Simulation summary

crystal; space group; functional; result
Mn5Ni; P63/mmc; MACE-MPA-0 (machine-learned potential); frequency of the lowest Γ-point optical mode (negative values denote imaginary frequencies) 66.91 1/cm
AlTaNb2W4; C2/m; PBEsol; formation energy -0.04 eV per atom